First-principles data

Pd5Tl [Cmmm, No. 65] by HISS -> volume 16 Å³/atom